Simulation summary

Formula & Functional & Remark & Thermochemical reaction threshold ΔE(0 K) [eV] \\
\hline
gas-phase reaction e + Ag(OH) → OH⁺ + Ag + 2e & PBE0-D3(BJ)//ωB97X-D3(BJ) & not checked against measurements & 15.14 \\